SC16 aluminum arsenide, (001) face, 10.4-Å-thick slab | r²SCAN | surface formation energy 0.63 J/m^2
Ge1 Pd1 Pt1 Si1 in Pmn21, (100) face, 3.6-Å-thick slab | PBE+SOC (remark: doubtful: it includes the strain energy of another functional's geometry) | surface formation energy 0.91 J/m^2